DFT results

When trimethylchlorosilane adsorbed on clean TaC(100) (coverage 0.78 per nm², reacted: split into SiC3H9 (on C and Ta) and Cl (on Ta), 1 Si-Cl bond opened) is calculated with r2SCAN+rVV10 (remark: this method missed its lab check; other products may be lower), the reactive adsorption energy from the gas (negative if exothermic) is -1.42 eV.
When CF2 on mono-Br-terminated Si(100)-(2×1), both dimer atoms carrying one Br each (coverage 0.85 per nm², reacted: its C on 2 Si, inserted into a surface bond, and in the surface 1 Si-Si bond opened) is calculated with HSE06-D3//r2SCAN+rVV10 (remark: not checked against measurements; other products may be lower), the reactive adsorption energy from the gas (negative if exothermic) is -1.60 eV.